First-principles data

Task: estimate the PBEsol0 result for tetragonal KHI2 (I4/mcm).
Answer: Voigt–Reuss–Hill shear modulus 5.93 GPa, polycrystalline Young's modulus (Hill) 15.06 GPa, C11 23.01 GPa, C12 11.67 GPa, C13 5.73 GPa and C33 13.03 GPa

Task: estimate the rVV10 result for At2Br (C2).
Answer: Voigt–Reuss–Hill shear modulus 5.24 GPa, polycrystalline Young's modulus (Hill) 14.07 GPa and polycrystalline Poisson's ratio ν (Hill average) 0.343

Q: What does PET-OMat-S (machine-learned potential) give for tetragonal Ti4Co5Cu (P4/mmm)?
A: The Voigt–Reuss–Hill shear modulus is 62.37 GPa, the polycrystalline Young's modulus (Hill) is 165.2 GPa, the C11 is 220.5 GPa, the C12 is 147.2 GPa, the C13 is 114.3 GPa and the C33 is 219.6 GPa.

Task: estimate the SevenNet-0 (machine-learned potential) result for monoclinic FePt2Ni6 (C2/m).
Answer: Voigt–Reuss–Hill shear modulus 47.24 GPa, polycrystalline Young's modulus (Hill) 132.9 GPa, polycrystalline Poisson's ratio ν (Hill average) 0.407, aggregate compressional wave velocity V_P 4.989 km s⁻¹, polycrystalline shear wave velocity 1.974 km s⁻¹ and elastic Debye temperature θ_D 289.7 K

Task: estimate the GGA-PBEsol result for monoclinic Sn2SiGeO8 (C2).
Answer: Voigt–Reuss–Hill shear modulus 12.63 GPa, polycrystalline Young's modulus (Hill) 24.95 GPa, highest Gamma-point phonon wavenumber of the calculated cell 990.2 cm^-1, polycrystalline Poisson's ratio ν (Hill average) -0.012, aggregate compressional wave velocity V_P 2.473 km s⁻¹ and polycrystalline shear wave velocity 1.759 km s⁻¹

Task: estimate the EAM (force field) result for trigonal Co3PtNi2 (P3m1).
Answer: Voigt–Reuss–Hill shear modulus 61.61 GPa, polycrystalline Young's modulus (Hill) 165.6 GPa, C11 275.1 GPa, C12 134.9 GPa, C13 116.0 GPa and C33 306.0 GPa

Q: What does GGA-PBEsol give for rhombohedral In5Te2SeS2 (R-3m)?
A: The Voigt–Reuss–Hill shear modulus is 15.24 GPa, the polycrystalline Young's modulus (Hill) is 41.63 GPa, the C11 is 77.50 GPa, the C12 is 43.78 GPa, the C13 is 42.80 GPa and the C33 is 58.74 GPa.

Task: estimate the SevenNet-l3i5 (machine-learned potential) result for ZrNiCuSi2 (I-4m2).
Answer: Voigt–Reuss–Hill shear modulus 53.80 GPa, polycrystalline Young's modulus (Hill) 145.2 GPa, C11 207.6 GPa, C12 124.4 GPa, C13 135.3 GPa and C33 253.8 GPa